{"compound": "Cl2 adsorbate on Si(110) with a complete Si–H termination layer", "system": "coverage 0.80 per nm², reacted: split into 2 × Cl (on Si), 1 Cl-Cl bond opened", "method": "ωB97M-V//r²SCAN+rVV10", "remark": "not checked against measurements; other products may be lower", "reactive chemisorption energy, gas-phase reference (negative = exothermic) [eV]": -3.29}
{"compound": "InMe3 adsorbed on bare α-Al2O3(0001)", "system": "coverage 0.73 per nm², reacted: split into InCH3 (on O) and 2 × CH3 (on Al), 2 In-C bonds opened", "method": "HSE06-D3//r²SCAN+rVV10", "remark": "not checked against measurements; other products may be lower", "reactive chemisorption energy, gas-phase reference (negative = exothermic) [eV]": -3.38}
{"compound": "NF3 adsorbate on a bare germanium (100) substrate, p(2×2) buckled-dimer surface", "system": "coverage 0.78 per nm², reacted: split into NF2 (on Ge) and F (on Ge), 1 F-N bond opened", "method": "HSE06-D3//r²SCAN+rVV10", "remark": "the same calculation in r2SCAN+rVV10 missed its lab check; other products may be lower", "reactive chemisorption energy, gas-phase reference (negative = exothermic) [eV]": -3.35}
{"compound": "HBr adsorbed on chlorinated rutile TiO2(110), with 2.6 terminal Cl and 2.6 bridging Cl per nm²", "system": "coverage 0.87 per nm², reacted: split into Br (on Ti) and H (on O), 1 Br-H bond opened", "method": "r²SCAN+rVV10", "remark": "not checked against measurements; depends on the slab's thickness; other products may be lower", "reactive chemisorption energy, gas-phase reference (negative = exothermic) [eV]": -1.16}
{"compound": "tBuCOOH adsorbed on hydroxylated monoclinic HfO2(-111), with 2.3 terminal OH and 2.3 bridging OH per nm²", "system": "coverage 0.76 per nm², reacted: split into C5H9O2 (on Hf) and H (on O), 1 O-H bond opened", "method": "rev-vdW-DF2//r²SCAN+rVV10", "remark": "not checked against measurements; other products may be lower", "reactive chemisorption energy, gas-phase reference (negative = exothermic) [eV]": -2.34}
{"compound": "HI on Ru(0001) precovered with 0.25 ML O in hcp sites, (2×2) cell", "system": "coverage 0.99 per nm², reacted: split into I (on Ru) and H (on Ru), 1 I-H bond opened", "method": "RPBE", "remark": "not checked against measurements; other products may be lower", "reactive chemisorption energy, gas-phase reference (negative = exothermic) [eV]": -1.44}
{"compound": "ClF3 on dehydrated amorphous SiO2 with strained, exposed Si and 1.4 free OH/nm²", "system": "coverage 0.69 per nm², reacted: split into OFCl (with O from the surface, unbound) and 2 × F (on Si), 2 Cl-F bonds opened", "method": "ωB97M-V//r²SCAN+rVV10", "remark": "the same calculation in r2SCAN+rVV10 missed its lab check; one small patch, and a learned potential made the glass; the surface is metastable, as it has a lower form; other products may be lower", "reactive chemisorption energy, gas-phase reference (negative = exothermic) [eV]": -4.58}
{"compound": "distorted cubic TaN(100), bare, with adsorbed SiH2Cl2", "system": "coverage 0.65 per nm², reacted: split into SiH2Cl (on Ta) and Cl (on Ta), 1 Si-Cl bond opened", "method": "vdW-DF2", "remark": "the same calculation in r2SCAN+rVV10 missed its lab check; the thin slab distorts; the surface is metastable, as it has a lower form; other products may be lower", "reactive chemisorption energy, gas-phase reference (negative = exothermic) [eV]": -2.60}
{"compound": "HBr adsorption complex on clean Co(0001)", "system": "coverage 1.19 per nm², reacted: split into Br (on Co) and H (on Co), 1 Br-H bond opened", "method": "r²SCAN+rVV10", "remark": "this method missed its lab check; other products may be lower", "reactive chemisorption energy, gas-phase reference (negative = exothermic) [eV]": -2.60}
{"compound": "HCHO on a β-Si3N4(0001) substrate with NH2 and NH areal densities of 6.0 and 6.0 nm⁻², respectively", "system": "coverage 0.67 per nm², reacted: CH4NO (with NH2 from the surface, on Si)", "method": "RPBE-D3//r²SCAN+rVV10", "remark": "not checked against measurements; other products may be lower", "reactive chemisorption energy, gas-phase reference (negative = exothermic) [eV]": -1.03}
{"compound": "SiMe3Cl adsorbed on bare hexagonal La2O3(0001)", "system": "coverage 0.83 per nm², reacted: split into SiC3H9 (on O) and Cl (on La), 1 Si-Cl bond opened", "method": "rev-vdW-DF2//r²SCAN+rVV10", "remark": "not checked against measurements; other products may be lower", "reactive chemisorption energy, gas-phase reference (negative = exothermic) [eV]": -1.96}
{"compound": "BCl3 adsorbed on hydroxylated wurtzite ZnO(10-10), with 3.0 terminal OH, 3.0 bridging OH and 3.0 H2O per nm²", "system": "coverage 0.75 per nm², reacted: split into BOHCl2 (with OH from the surface, unbound) and Cl (on Zn), 1 B-Cl bond opened", "method": "r²SCAN+rVV10", "remark": "not checked against measurements; other products may be lower", "reactive chemisorption energy, gas-phase reference (negative = exothermic) [eV]": -1.99}
{"compound": "MoO2Cl2/a-InGaZnO4, clean amorphous surface", "system": "coverage 0.86 per nm², reacted: split into MoO2Cl (on Ga and O) and Cl (on Zn), 1 Mo-Cl bond opened", "method": "HSE06-D3//r²SCAN+rVV10", "remark": "not checked against measurements; one small patch, and a learned potential made the glass; other products may be lower", "reactive chemisorption energy, gas-phase reference (negative = exothermic) [eV]": -3.51}
{"compound": "SiH2Cl2 adsorbed on bare NiSi(010), in the setting Pnma, whose b is the shortest axis", "system": "coverage 0.89 per nm², reacted: split into SiH2Cl (on Ni and Si) and Cl (on Si), 1 Si-Cl bond opened", "method": "vdW-DF2", "remark": "not checked against measurements; the thin slab distorts; the surface is metastable, as it has a lower form; other products may be lower", "reactive chemisorption energy, gas-phase reference (negative = exothermic) [eV]": -1.08}
{"compound": "CF2 adsorbed on a-Si2N2O (1.7 NH2 nm⁻², 3.4 OH nm⁻², 3.4 NH nm⁻²)", "system": "coverage 0.85 per nm², reacted: its C on 1 N and 1 Si, inserted into a surface bond, and in the surface 1 Si-N bond opened", "method": "rev-vdW-DF2//r²SCAN+rVV10", "remark": "not checked against measurements; one small patch, and a learned potential made the glass; the surface is metastable, as it has a lower form; other products may be lower", "reactive chemisorption energy, gas-phase reference (negative = exothermic) [eV]": -2.22}
{"compound": "SiCl2 adsorbed on the hydrogen-terminated Si0.5Ge0.5(100) surface with a (2×1) dimer reconstruction and a single H on each dimer atom", "system": "coverage 0.82 per nm², reacted: its Si on 1 Ge and 1 Si, inserted into a surface bond, and in the surface 1 Ge-Si bond opened", "method": "ωB97M-V//r²SCAN+rVV10", "remark": "not checked against measurements; one random arrangement of the alloy; other products may be lower", "reactive chemisorption energy, gas-phase reference (negative = exothermic) [eV]": -2.01}